First-principles data

Q: What does r²SCAN give for Na3LiTi4Ir4Sn4 (P-43m, cubic)?
A: The hole mass (harmonic mean over directions) is 0.701 m_e, the median energy of the optical transitions is 3.078 eV and the energy of mixing from LiTiIrSn and NaTiIrSn in the F-43m structure is 5.316 meV/atom.